compound  symmetry  system  method  remark  result
HfRh6SiP3  #174  point defect V_Rh⁰ (11-fold site), 33-atom supercell  DFT-r2SCAN  -  DOS within ~0.4 eV of E_F 0.437 states/eV per atom
SrCo2C2  #139  -  DFT-HSE06  -  DOS within ~0.4 eV of E_F 0.164 states/eV per atom
TaW5Mo3  #2  point defect W_Mo⁰ (site 4 of 4), 36-atom supercell  HSEsol  -  DOS within ~0.4 eV of E_F 0.338 states/eV per atom
HfZr2TaSe8  #12  point defect Sb_Se (site 4 of 4), 1 out of 16  rev-vdW-DF2  -  DOS within ~0.4 eV of E_F 0.389 states/eV per atom
TiPd6In  #123  -  WC  -  DOS within ~0.4 eV of E_F 0.509 states/eV per atom
MgSc2Pd4Sn  #166  point defect V_Pd⁰ (next to 3 Mg, 6 Pd, 4 Sc and 1 Sn), 32-atom supercell  r²SCAN+SOC  -  DOS within ~0.4 eV of E_F 0.448 states/eV per atom
Mg3ZrPt2  #26  -  DFT-PBEsol  -  DOS within ~0.4 eV of E_F 0.508 states/eV per atom; G_VRH 27.23 GPa; E_VRH 74.81 GPa; Poisson's ratio from the Hill-averaged bulk and shear moduli 0.374; polycrystalline P-wave velocity 4.021 km/s; speed of sound (shear waves, polycrystal) 1.806 km/s
DyCu4Al8  #12  -  DFT-PBEsol  -  DOS within ~0.4 eV of E_F 0.595 states/eV per atom; spin polarization around the Fermi energy -57.98 %; highest spin magnetic moment among all atomic sites 4.565 Bohr magnetons
Pt5S5Se3Te2  #156  point defect H_i⁰, 45-atom supercell  HSE06+D3(BJ)  -  DOS within ~0.4 eV of E_F 0.128 states/eV per atom
Zr4GaSnN2  P-6m2  -  r²SCAN+SOC  -  DOS within ~0.4 eV of E_F 0.394 states/eV per atom
Ti3CrN4  #166  point defect Ti_Cr⁰, 32-atom supercell  mBEEF  -  DOS within ~0.4 eV of E_F 0.373 states/eV per atom; spin polarization around the Fermi energy -8.24 %; M_tot per cell 5.256 Bohr magnetons; highest spin magnetic moment among all atomic sites 2.461 Bohr magnetons
BaSr3Pd  #221  point defect Ag_Pd, 25% Ag doping  DFT-PBEsol  -  DOS within ~0.4 eV of E_F 0.888 states/eV per atom
V5BGe3  #193  -  DFT (LDA)  -  DOS within ~0.4 eV of E_F 0.755 states/eV per atom
Hf4NbN4  #87  point defect Hf_Nb⁰, 36-atom supercell  r²SCAN+SOC  -  DOS within ~0.4 eV of E_F 0.315 states/eV per atom
BaCo2N2  #140  point defect C_N, 1 out of 12  WC  -  DOS within ~0.4 eV of E_F 0.337 states/eV per atom
Ti3Nb2  #139  point defect V_Nb⁰, 25-atom supercell  DFT-r2SCAN  -  DOS within ~0.4 eV of E_F 1.226 states/eV per atom
Hf5Se8  #12  -  DFT-PBEsol  -  DOS within ~0.4 eV of E_F 0.381 states/eV per atom
Mg4Co  #87  point defect Mg_i⁰, 60-atom supercell  r²SCAN+rVV10  -  DOS within ~0.4 eV of E_F 0.443 states/eV per atom; spin polarization around the Fermi energy -28.87 %; M_tot per cell 12.19 Bohr magnetons; highest spin magnetic moment among all atomic sites 1.575 Bohr magnetons
MgSn5  #189  -  DFT-r2SCAN  doubtful  DOS within ~0.4 eV of E_F 0.468 states/eV per atom
Hf8Ni4As3P  #8  -  r²SCAN+rVV10  -  DOS within ~0.4 eV of E_F 0.578 states/eV per atom
PuGa2  Fd-3m  -  DFT-PBEsol  -  DOS within ~0.4 eV of E_F 1.717 states/eV per atom; spin polarization around the Fermi energy 74.16 %; highest spin magnetic moment among all atomic sites 5.246 Bohr magnetons
Hf3Zr3CN3  #1  point defect Ti_Zr (next to 2 C and 4 N), 1 out of 9  DFT-HSE06  -  DOS within ~0.4 eV of E_F 0.412 states/eV per atom
fluorite-type AuAl2  -  point defect Cd_Al, 1 out of 16  DFT-PBEsol  -  DOS within ~0.4 eV of E_F 0.300 states/eV per atom
Nb5CuO6  P4/mmm  far pair  DFT-PBEsol  -  DOS within ~0.4 eV of E_F 0.325 states/eV per atom; pairwise interaction energy ΔE_int (positive = repulsive) -0.448 eV